formula & symmetry & theory & mean imaginary dielectric constant ε₂ due to interband transitions at wavelengths of 800 to 2500 nm \\
\hline
YPt9Sn2 & P4/mmm & r²SCAN & 30 \\